Calculated properties

Task: estimate the DFT-HSE06 result for the $\mathrm{Al_{Ga}}$-$\mathrm{Mn_{Ga}}$ complex in wurtzite gallium mononitride [P6$_3$mc] (charge +1, spin 3/2, about C1 symmetry, nucleus: Ga with 4 N at 1.93 to 2.00 Å, 3.22 Å from the atom with the most spin) (remark: the isotropic part lacks core polarization).
Answer: ⁶⁹Ga isotropic hyperfine coupling 27.7 MHz and anisotropic part (A∥ − a$_{iso}$)/2 of the ⁶⁹Ga hyperfine interaction 1.65 MHz